Computed values

When gaseous MgCl(SMe) (name: chloro(methanethiolato)magnesium) is calculated with binary-encounter-Bethe (BEB) theory on Hartree-Fock orbitals with an ωB97M-V threshold (remark: not checked against measurements), the maximum total EI cross section is 12.7 Å² and the electron energy at the ionization cross section maximum is 62 eV.